Computed values

- cubic Mg4Ir7As6 (No. 229), crystal structure from r2SCAN: DFT-PBEsol Fermi velocity averaged over the Fermi surface 4.04 ×10⁵ m/s
- D019 ZrNi3 (P63/mmc), r2SCAN structure: DFT-PBEsol Fermi velocity averaged over the Fermi surface 3.67 ×10⁵ m/s
- Lu3TlC (Pm-3m), r2SCAN structure: DFT-r2SCAN (remark: its Fermi surface is small, so slight doping could change this greatly) Fermi velocity averaged over the Fermi surface 3.85 ×10⁵ m/s
- hexagonal YPtIn (No. 189), crystal structure from r2SCAN: LAK Fermi velocity averaged over the Fermi surface 4.97 ×10⁵ m/s
- tetragonal ScSn2 (No. 141), crystal structure from r2SCAN: DFT-PBEsol Fermi velocity averaged over the Fermi surface 5.93 ×10⁵ m/s
- tetragonal ZrCuSiP (No. 129), crystal structure from r2SCAN: DFT-HSE06 Fermi velocity averaged over the Fermi surface 8.08 ×10⁵ m/s
- cubic La3Ga (No. 221), crystal structure from r2SCAN: DFT-PBEsol (remark: the lattice has imaginary phonons at 295 K in one or more functionals) Fermi velocity averaged over the Fermi surface 4.02 ×10⁵ m/s
- Sr2Au6Zn3 (R-3c), r2SCAN structure: LAK Fermi velocity averaged over the Fermi surface 7.15 ×10⁵ m/s